CsRbSb2F8 (C2, #5) by TASK (remark: doubtful) => hole effective mass mh* harmonically averaged over directions 7.401 mₑ
Fe3CoB2 (Fmm2) by PBEsol => ΔE_mix vs. I4/mcm Fe2B and I4/mcm Co2B -9.733 meV/atom, ν_VRH 0.262, longitudinal wave velocity of the polycrystalline aggregate 7.739 km s⁻¹, transverse sound velocity vt of the polycrystalline aggregate 4.396 km s⁻¹, Debye temperature from elastic wave velocities 711.5 K
chalcopyrite AgAlSe2 (I-42d) by PBEsol => calculated smallest direct gap 1.075 eV [expt.: band gap = 2.55 eV (chalcopyrite)]
alpha-NaCoO2, (0001) in-plane biaxial strain of -2% by r2SCAN => E(ε) − E(0) 10.11 meV/atom, ⟨σ∥⟩ (tension positive) -8.791 GPa
MgTiCu4In2 (P4/mmm, #123) by PBEsol => density of states N(E) averaged over approximately EF ± 0.2 eV 0.339 states/eV per atom
CsRbInGaO4 (I-4, #82) by AM05 => direction-averaged optical dielectric constant 3.546, orientationally averaged refractive index in the long-wavelength limit 1.883, optical birefringence (extraordinary minus ordinary) -0.028
HgCdSTe (P3m1, #156) by vdW-DF3-opt2 => mean atomic volume 30.5 A^3/atom
CoAlF6 (R-3, #148) by PET-OMat-S (machine-learned potential) => lowest Γ-point phonon frequency excluding acoustic modes (imaginary reported as negative) 108.7 cm-1